Simulation summary

a free-standing (001) film of 8 cation layers cut from monoclinic (P21/c) Hf0.5Zr0.5O2, Hf and Zr in alternate planes, in-plane lattice relaxed, with areas as cut, bare by r²SCAN+rVV10 (remark: not checked against measurements) → effective CN in cation plane 1, counted from the surface of higher vacuum energy 4.9, effective CN in cation plane 2, counted from the surface of higher vacuum energy 6.2, effective CN in cation plane 3, counted from the surface of higher vacuum energy 6.5, effective CN in cation plane 4, counted from the surface of higher vacuum energy 6.6, effective CN in cation plane 5, counted from the surface of higher vacuum energy 6.6, effective CN in cation plane 6, counted from the surface of higher vacuum energy 6.5
a free-standing (100) film of 6 cation layers cut from antipolar orthorhombic (Pbca) HfO2, indexed on a 10.0 × 5.2 × 5.0 Å cell, with 1 × (O replaced by 2 Cl) on each face per 26 Å² cell by r²SCAN+rVV10 (remark: not checked against measurements) → effective coordination number in cation layer 1 from the surface, averaged over both faces 6.2, effective coordination number in cation layer 2 from the surface, averaged over both faces 6.8, effective coordination number in cation layer 3 from the surface, averaged over both faces 6.9
vacuum-separated ZrO$_{2}$ (111) slab containing 4 cation planes and constructed from the cubic structure (space group Fm-3m), bare, held to its symmetry by r²SCAN+rVV10 (remark: not checked against measurements; keeps its phase only while its symmetry is held) → effective coordination number in cation layer 1 from the surface, averaged over both faces 7.0, effective coordination number in cation layer 2 from the surface, averaged over both faces 8.0